{"compound": "BaPd2As2", "space_group": "P4/mmm", "method": "r2SCAN", "maximum zone-center phonon frequency without the nonanalytic correction [cm^-1]": 216, "lowest optical phonon frequency [cm^-1]": 74, "in-phase vibration frequency of Ba and its periodic replicas [cm^-1]": 73.5}
{"compound": "Pb7SiO16", "space_group": "Immm", "method": "r2SCAN", "formation energy from the elements [eV atom⁻¹]": -1.13}
{"compound": "cadmium germanium nitride(100) slab", "space_group": "Pna21", "method": "r2SCAN", "E_vac − E_VBM [eV]": 5.35}
{"compound": "Y3ScS6", "space_group": "Pnnm", "method": "HSE06", "computed minimum direct band gap [eV]": 1.39, "computed band gap with SOC [eV]": 1.38}
{"compound": "Ag2WSe4", "space_group": "I-42m", "method": "HSE06, with r2SCAN's spin-orbit correction", "computed photodiode E_g [eV]": 1.65}
{"compound": "Pd5BiAs", "space_group": "P4/mmm", "method": "Eliashberg theory (on r2SCAN's linear response, with PBEsol's spin-orbit correction)", "linear specific heat coefficient γ_el (r2SCAN, incl. any SOC correction) [mJ/(mol K²)]": 21.67, "anisotropic Migdal–Eliashberg critical temperature T_c (r²SCAN, SOC-corrected where applicable) [K]": 2.6, "electron-phonon interaction constant λ": 0.69, "superconducting critical temperature T_c (isotropic Migdal–Eliashberg, r2SCAN, with any spin–orbit coupling correction) [K]": 2.2, "London magnetic penetration depth of the defect-free crystal (r2SCAN plus any SOC correction) [nm]": 63, "r2SCAN superconducting coherence length in the clean limit, including any spin-orbit correction [nm]": 134}
{"compound": "InGeSe", "space_group": "R-3m", "method": "r2SCAN+rVV10", "lattice thermal conductivity along the most conductive direction at room temperature (BTE, r2SCAN) [W m⁻¹ K⁻¹]": 16.17}
{"compound": "Sr2FePdO6", "space_group": "R-3", "method": "r2SCAN, with independent particles", "optical constant k of the film at 193 nm": 0.51, "refractive index n of the film at 193 nm": 1.16}
{"compound": "MgCdSn2As4", "space_group": "I-4", "method": "AMSET without the carriers' screening of phonons (r2SCAN's bands fitted to HSE06's, with spin-orbit coupling)", "n-type Seebeck coefficient S (10¹⁹ cm⁻³, 600 K, AMSET) [μV K⁻¹]": -100, "Fröhlich scattering rate for electrons in the pristine material at 600 K [per ps]": 17.2, "relative contribution of polar optical phonons to electron scattering in the pure crystal at 600 K [%]": 94, "electron conductivity σ_n at 600 K (10¹⁹ electrons/cm³, AMSET) [S/cm]": 877}
{"compound": "W3Al", "space_group": "Pm-3n", "method": "r2SCAN", "B_0 [GPa]": 268}
{"compound": "Pt7Sb", "space_group": "Fm-3m", "method": "r2SCAN", "shear modulus G [GPa]": 33, "Young's modulus [GPa]": 94}
{"compound": "Tl2Ag2SnTe4", "space_group": "Fmm2", "system": "temperature: 600, phases: crystal", "method": "r2SCAN", "DFT-MD volume of the crystalline solid at 600 K [Å³/atom]": 33.66}
{"compound": "mcbirneyite (copper(II) orthovanadate)", "method": "r2SCAN+U", "shear modulus G [GPa]": 34, "Young's modulus [GPa]": 86}
{"compound": "K3V5O14", "space_group": "P31m", "method": "TASK", "computed E_g^dir − E_g (TASK) [eV]": 0.06}
{"compound": "Sr2Pd3Bi5", "space_group": "Cmc21", "method": "r2SCAN", "minimum over directions of the r2SCAN phonon-limited resistivity ρ at room temperature [uOhm cm]": 129.10}
{"compound": "Gd3YO6", "space_group": "R-3", "method": "derived from displacements and Berry phases for the dielectric response (r2SCAN)", "average polar-mode frequency ⟨ω⟩ [cm^-1]": 293}
{"compound": "Ag2Al2TeS3", "space_group": "C2", "method": "r2SCAN", "volume per atom [Å³/atom]": 23.3}
{"compound": "MgZnTeSe", "space_group": "R3m", "method": "r2SCAN's bands fitted to HSE06's (with spin-orbit coupling)", "band-gap energy of the bands employed, from HSE06 with spin-orbit coupling (SOC) [eV]": 2.19}
{"compound": "LuAuO2", "space_group": "R-3m", "method": "Boltzmann equation in r2SCAN", "fraction of the phonon thermal conductivity carried by interband tunneling at room temperature (r2SCAN BTE) [%]": 1.39, "ratio of maximum to minimum directional lattice thermal conductivity at room temperature from the Boltzmann transport equation with the r2SCAN functional": 1.25, "smallest eigenvalue of the κ_L tensor at room temperature (r2SCAN-BTE) [W m⁻¹ K⁻¹]": 7.08, "average frequency-normalised phonon linewidth at room temperature (Boltzmann transport, r2SCAN) [%]": 2.75, "Tr(κ_L)/3 (r2SCAN, T = 300 K) [W m⁻¹ K⁻¹]": 8.3}
{"compound": "Li2PbHfF8", "space_group": "I-4", "method": "PBE0", "remark": "without LO-TO splitting", "top zone-centre optical mode [cm^-1]": 520}
{"compound": "LiSc2O3", "space_group": "Cmmm", "method": "phonons alone in r2SCAN, at 300 K", "electron mean free path λ at room temperature (r2SCAN) [nm]": 7.7}
{"compound": "SbSiTe3", "space_group": "R-3", "method": "derived from first-order quasi-harmonic phonons in HSE06+D3 (with r2SCAN's k-mesh correction)", "relaxation strength for thermoelastic damping at room temperature from HSE06 [parts per thousand]": 7.05}
{"compound": "NaPbF3", "space_group": "Pnma", "method": "r2SCAN", "shear modulus G [GPa]": 21, "Young's modulus [GPa]": 56}
{"compound": "KPt2Ge2", "space_group": "C2/c", "method": "r2SCAN", "magnetization M [Bohr magnetons per atom]": 0.00}